Computed values

According to r2SCAN+SOC, rubidium thallium bromide (Rb3Tl2Br9) [P-3m1] has an electronic band gap at the r2SCAN+SOC level of 0.20 eV. At the r2SCAN+SOC level, Cs3KNa2Bi2 intermetallic [P3m1] shows an electronic band gap at the r2SCAN+SOC level of 0.06 eV. According to r2SCAN+SOC, C18H24N2O10S2 [P-1] has an electronic band gap at the r2SCAN+SOC level of 3.28 eV. At the r2SCAN+SOC level, Ba3HfZr2O9 [P-3m1] shows an electronic band gap at the r2SCAN+SOC level of 3.81 eV. At the r2SCAN+SOC level, RbLiPdF6 [P312] shows an electronic band gap at the r2SCAN+SOC level of 2.75 eV. According to r2SCAN+SOC, C15H15BrN2O3 [P-1] has an electronic band gap at the r2SCAN+SOC level of 3.05 eV. At the r2SCAN+SOC level, RbH2PO3S [Cm] shows an electronic band gap at the r2SCAN+SOC level of 5.18 eV. At the r2SCAN+SOC level, francium gallium oxide (FrGaO2) [Ima2] shows an electronic band gap at the r2SCAN+SOC level of 3.54 eV.